hydroxylated monoclinic HfO2(001), with 7.6 bridging OH per nm², after adsorbing 1.9 HF per nm², 1.05 nm² cell
functional: r2SCAN+rVV10
remark: from a provisional projection
mean F-Hf ICOHP for added F bonded to 1 Hf: -5.83 eV
mean ICOBI per F–Hf bond, added F with 1 Hf neighbours: 0.65

otherwise H-covered Si(001)-2×1 with unrebonded SB steps, reaction SiH2CH3* + H* → SiH2* + CH4(g) (elimination from an adsorbed fragment; the group's CH3 leaves with the other site's H) at two neighbouring atoms of a step's edge (Si-SiH2CH3 and Si-H), 4.73 nm² cell
functional: transition-state theory on HSE06-D3(BJ)//r2SCAN+rVV10 with a ωB97M-V cluster correction
remark: not checked against measurements
log10 of the rate coefficient for crossing the barrier, in s⁻¹, at 400 °C: -10.1
log10 of the rate coefficient for crossing the barrier, in s⁻¹, at 600 °C: -4.8
log10 of the rate coefficient for crossing the barrier, in s⁻¹, at 800 °C: -1.6
log10 of the rate coefficient for crossing the barrier, in s⁻¹, at 1000 °C: 0.7

B1-phase AlN with Mg occupying 4.17% and Sn occupying 4.17% of cation sites, zero pressure, one Al₄₄Mg₂Sn₂N₄₈ SQS
functional: DFT (LDA)
remark: the same calculation in r2SCAN+rVV10 missed its lab check
energy referenced to the wurtzite polymorph: 218.6 meV per formula unit

a-InGaZnO₄, Zn atom (bonded to 4 O; 3.17 Å from the defect) at an O vacancy holding two H (charge 0; as two H on metals; the missing O was bonded to 2 In and 1 Zn; nearest metals In at 2.0 Å, In at 2.4 Å, Zn at 3.2 Å, Ga at 3.3 Å and Ga at 3.6 Å)
functional: HSE06 on r2SCAN geometries
remark: such values missed their lab check; a learned potential made the glass
⁶⁷Zn C_Q: 36.6 MHz

O-site N dopant in amorphous InGaZnO (In/Ga/Zn = 3/2/1), in place of an O atom that was bonded to two Ga (1.85, 1.97 Å) and two In (2.25, 2.63 Å)
functional: HSE06 (relaxed in HSE06)
remark: a learned potential made the glass; not checked against measurements, and a related check on crystals missed; the RPA puts such levels lower in energy; one site in one model; includes a lasting rearrangement of the glass
E_CBM - E(-1/+1): 1.32 eV

H2 adsorbed on Ru(0001) precovered with 1.3 chd per nm², 1.59 nm² cell, chd: 1,3-cyclohexadiene
functional: rev-vdW-DF2
remark: the search may have missed a lower arrangement of the layer
adsorbate net charge from Bader charge analysis: -0.08 e
work function shift upon adsorption: -0.11 eV
top harmonic vibrational frequency of the adsorbed species: 2172 cm^-1

the gas-phase reaction InH2(SiH3) → InH(SiH3) + H
functional: a collision-limit estimate on ωB97M(2)//PBE0-D3(BJ)
remark: not checked against measurements
log₁₀ of the upper-bound high-pressure-limit rate coefficient in s⁻¹ at 200 °C: -16.7
log₁₀ of the upper-bound high-pressure-limit rate coefficient in s⁻¹ at 300 °C: -11.0
log₁₀ of the upper-bound high-pressure-limit rate coefficient in s⁻¹ at 400 °C: -7.0

zinc-blende Ge₀.₅Si₀.₅, Nb_Ge center, off-center niobium in the +1 charge state, ordered host model
functional: DFT (r2SCAN)
off-centre shift of niobium relative to the lattice site: 0.86 Å

Mo8O23 (P2/c)
functional: r2SCAN+rVV10//rev-vdW-DF2
remark: not checked against measurements; its phonons are doubtful
enthalpy of formation at 298 K from solid Mo and O₂ gas at 1 bar (harmonic approximation): -2.096 eV/atom

Mo (Im-3m), W on Mo's site
functional: DFT (r2SCAN)
Ω_rel (supercell size: 216 sites): 0.3 Å^3
separation between the defect atom and its nearest Mo neighbour: 2.73 Å
Q_Bader(W), defect atom: -0.18 e

the gas-phase reaction SiBr3N(CH3)2 → SiBr2N(CH3)2 + Br
functional: RPBE//PBE0-D3(BJ)
remark: not checked against measurements
298 K enthalpy of reaction: 322.2 kJ/mol

Mo(NH₂)(CO)₄_ads → Mo(NH₂)(CO)₃_ads + CO_ads on Mo₂N(001) (β phase, Mo/N surface termination)
functional: rev-vdW-DF2
remark: this method missed its lab check
activation energy from the adsorbed reactant: 0.17 eV

amorphous In2O3, In atom (with a share of the trapped electrons; neighbours O at 2.16, 2.19, 2.24, 2.28 and 2.36 Å; nearest metal In at 3.07 Å; 1.8 Å from the defect) at an O vacancy (charge 0; the missing O was bonded to 4 In; nearest metals In at 1.6 Å, In at 1.8 Å, In at 2.4 Å, In at 2.5 Å and In at 3.7 Å)
functional: HSE06 on r2SCAN geometries
remark: such values missed their lab check, which had only other elements; a learned potential made the glass
QCC C_Q for In-115: 143 MHz
EFG asymmetry parameter η: 0.63

Ti on Si sites at the (211) twin boundary in C11b WSi₂, solute at the most compressed Si site of the GB, 1 atom per 0.85 nm²
functional: DFT (r2SCAN)
remark: not checked against measurements
energy of the segregated solute minus that of the solute on a substitutional site in bulk WSi₂: -0.32 eV

gas-phase ion-pair formation e⁻ + InH2(OEt) → InH2⁻ + OEt⁺ (rearranged) + e⁻
functional: B2GP-PLYP-D3(BJ)//ωB97X-D3(BJ)
remark: not checked against measurements
minimum energy thermochemically required for the reaction at 0 K: 8.35 eV

beta-Si3N4 (P63/m), interstitial N, in its lowest form at each charge
functional: DFT (r2SCAN)
remark: not checked against measurements
relaxation volume in charge state +1 with the Fermi level at the valence band maximum: 11.8 Å^3
relaxation volume ΔV_rel of the +1 charge state, Fermi energy at the conduction band edge: 14.1 Å^3
dE_f/dε_∥ ((001) biaxial strain, tension positive, charge state +1, EF = E_VBM): -422 meV/%
rate of change of the formation energy with uniaxial-stress tensile strain along [100], q = +1, Fermi energy at the valence band edge, lowest value over orientations: -161 meV/%
maximum strain derivative of the defect formation energy over orientations, uniaxial tension along [100], charge state +1, Fermi level at the VBM: -52 meV/%

monoclinic HfO2(001) on amorphous SiO2, Si atom (bonded to 4 O at 1.61 to 1.64 Å; 0.6 Å into the amorphous SiO2 from the interface) in a stack
functional: PBEsol ΔSCF on HSE06 geometries
remark: atoms' shifts narrowly missed their lab check; one small model of the interface; the frozen core made Si's shifts 12% too large in test molecules
Si 2p binding energy shift relative to the average inside the amorphous SiO₂: -0.59 eV
initial-state Si 2p core-level shift with respect to the average line position inside the a-SiO₂: -0.03 eV
screening contribution to the Si 2p binding energy shift relative to the average in the amorphous SiO₂ interior: -0.56 eV

pristine Cu(111), inhibitor layer of phenylphosphonic acid (bound by PhPO3H2 → PC6H6O3* + ½ H2), 1.48 nm² supercell
functional: rev-vdW-DF2//r2SCAN+rVV10
remark: r2SCAN+rVV10 missed its lab check on layers' densities and losses
saturation coverage, until sites run out or further molecules gain over 1.2 eV less than the first: 4.7 molecules per nm²

an adatom of Ni on free-standing monolayer PdSe2 (pentagonal)
functional: r2SCAN+rVV10
q at EF = E_VBM + Eg/2: 0.00 e

the gas-phase reaction SiMe3(NiPr2) → SiMe3(NHiPr) + propene
functional: PBE0-D3(BJ)
imaginary frequency of the transition state (absolute value): 946 cm^-1
d(C-H) of the breaking bond in the transition state: 1.714 Å
d(N-C) of the breaking bond in the transition state: 1.633 Å
transition-state N-H bond length (bond being formed): 1.130 Å

transition state for the gas-phase addition reaction WO₂Cl₂ + SiH₂Cl₂ → WO(SiH₂ClO)Cl₃, on the S = 0 spin surface
functional: ωB97X-D3(BJ)
bond-breaking Si···Cl distance: 2.36 Å
Si-Cl Mayer bond order (breaking bond): 0.61
W-Cl distance (forming bond): 2.48 Å
Mayer bond order (MBO) of the W–Cl bond being formed: 0.60
Si-O distance (forming bond): 1.83 Å
Mayer bond order (MBO) of the Si–O bond being formed: 0.67

electron ionization of gaseous Fe(CO)(NO)₂ with neutral loss of Fe(NO)₂ to leave CO⁺ and 2 free electrons
functional: PBE0-D3(BJ)//ωB97X-D3(BJ)
remark: not checked against measurements
minimum energy thermochemically required for the reaction at 0 K: 15.12 eV

Si2N2O (Cmc21), vacancy of N next to interstitial H, charge -2
functional: DFT (r2SCAN)
remark: such values missed their lab check
N 1s binding energy shift from the defect-free crystal in the initial-state approximation, for one atom 3.3 Å from the defect centre (lower value of 2 site types at this distance): -1.33 eV
N 1s BE shift vs. defect-free bulk in the initial-state approximation (single atom 3.3 Å from the defect centre, higher-valued of 2 environments at this distance): -1.05 eV
initial-state O 1s BE shift vs. pristine bulk (one atom, 3.3 Å from defect center): -1.57 eV
initial-state N 1s BE shift vs. pristine bulk (one atom, 3.5 Å from defect center): -1.73 eV

amorphous Ga-Zn oxide (Ga:Zn = 1:1), O atom (bonded to 2 Ga and 2 Zn; to 1 Ga and 2 Zn without the defect; 3.69 Å from the defect) at an O vacancy (charge +2; the missing O was bonded to 1 Ga and 2 Zn; nearest metals Ga at 1.8 Å, Zn at 2.1 Å, Zn at 2.2 Å, Ga at 3.2 Å and Zn at 3.5 Å)
functional: LAK on r2SCAN geometries
remark: such values missed their lab check; a learned potential made the glass
electric quadrupole coupling constant C_Q of the O-17 nucleus: -3.70 MHz